First-principles data

We ran r2SCAN on PtNiCu₂Al₄ (Pmm2) and found that its calculated VBM–CBM gap is 0.0 eV.

We ran r2SCAN on SnSiO₄ (Pc) (remark: doubtful) and found that its mh* (harmonic average over directions) is 5.384 m_e.

When Ga2Al4AsPSb4 (P3m1) is calculated with PET-OMAD-S+D3(BJ) (machine-learned potential), the mean atomic volume is 25 Å³ per atom.

We ran PBE on Cu₂CdHfO₄ (C2/m) (under biaxial strain of +3% in the (001) plane, other dimensions fixed) and found that its strain energy is 24.11 meV atom⁻¹ and its avg. in-plane stress (+ = tension) is 8.464 GPa.

We ran PBE on ZrTiO₄ (I4̄m2) (+1% biaxial strain parallel to (001)) and found that its me* is 0.76 m_e.

When Pt2Y (Fd-3m) is calculated with LDA, the Poisson's ratio (Hill) is 0.299, the polycrystalline longitudinal sound velocity is 4.647 km/s, the polycrystalline shear wave velocity is 2.490 km/s and the Debye temperature derived from elastic moduli is 316.2 K.

When AgSbO2 (C2/m) is calculated with PBEsol, the mh* (harmonic average over directions) is 0.995 m_e.

When Ge3SSe2 (Immm) is calculated with PET-OMat-S (machine-learned potential) (remark: without LO-TO splitting), the highest Γ-point phonon frequency is 171 cm^-1.

When BaPd2PAs (P4mm) is calculated with revPBE, the DOS within ~0.2 eV of EF is 0.367 states/eV per atom.

We ran HSE03 on Sc₄GaN₅ (C2/m) and found that its calculated VBM–CBM gap is 1.3 eV.

We ran Stillinger-Weber (force field) on Hg₂Zn₄Se₃Te₃ (P3m1) (shear strain of +6.75% between the [112̄0] and [0001] directions) and found that its strain energy is 7.855 meV atom⁻¹ and its shearing stress is 1.392 GPa.

We ran PET-OMat-S (machine-learned potential) on Y₆ScInN₈ (P2/m) (under biaxial strain of +1% in the (001) plane, other dimensions fixed) and found that its strain energy is 3.395 meV atom⁻¹ and its avg. in-plane stress (+ = tension) is 3.767 GPa.